Se5Te (space group No. 5); HSE06; calculated minimum direct energy gap: 1.51 eV; calculated E_g (with SOC): 1.33 eV
Ba2O6PbTi (space group No. 225), (210) surface plane; r2SCAN+rVV10; E_surf: 1.2 J m-2
AgAlBe2O4 (space group No. 164); HSE06; E_f: -2.4 eV/atom
CsLiSn2 (space group No. 194); r2SCAN+rVV10; crystallographic density D_x: 4.21 g cm⁻³; energy above the lowest-energy combination of other phases: 34 meV per atom; crystal binding energy relative to isolated atoms: 2.71 eV/atom
Ba4CaO8Te (space group No. 65); HSE06; calculated VBM–CBM gap: 4.2 eV
CsAgHfTe3 (space group P21/m), (110) surface; r2SCAN+rVV10; E_surf: 0.4 J m-2
CuMg2ScTe4 (space group No. 82), (101) surface plane; r2SCAN+rVV10 (remark: may be polar); E_surf: 0.6 J m-2
high quartz (O2Si), (11-20) surface plane; r2SCAN (remark: may be polar); E_surf: 3.0 J m-2; vs lab value: O2Si (quartz, P3121): surface energy 0.76 J/m² (single crystal, (11-20) face, 298 K, double cantilever cleavage)